First-principles data

- BaSrCa2Zn4Sn4 in C2/m: DFT-r2SCAN ΔH_f -0.60 eV/atom
- WCo3 in P-6m2, no. 187: DFT-PBEsol ΔH_f 0.22 eV/atom
- BaHfSe3 in Amm2, no. 38: SCAN0 theoretical VBM–CBM gap 1.77 eV
- C7H6FN3O4S2 in P1, no. 1: SevenNet-l3i5+D3(BJ) (machine-learned potential) ΔH_f -0.43 eV/atom